Compound	Symmetry	Functional	E_f [eV per atom]
ScZrP2	Fd-3m	MACE-MPA-0 (machine-learned potential)	-1.5